First-principles data

G0W0 from HSE06 with spin-orbit coupling run on As4 Cd1 Ge1 In2 (space group I-42m, no. 121), start: HSE06 finished: energy margin of the topological classification (G0W0) = 0.46 eV, signed inversion gap at the G0W0 level (negative when bands are inverted) = 0.46 eV
G0W0 from HSE06 with spin-orbit coupling run on Ba1 Pb1 Sn1 (space group P2/m, no. 10), start: HSE06 finished: energy margin of the topological classification (G0W0) = 0.58 eV, signed inversion gap at the G0W0 level (negative when bands are inverted) = -2.03 eV, lasting inversion energy E_inv at the G_0W_0 level = -0.58 eV
G0W0 from HSE06 with spin-orbit coupling run on Sb2 Sn2 Zn1 (space group I41/amd, no. 141), start: HSE06 finished: energy margin of the topological classification (G0W0) = 0.18 eV, signed inversion gap at the G0W0 level (negative when bands are inverted) = -0.26 eV, lasting inversion energy E_inv at the G_0W_0 level = 0.00 eV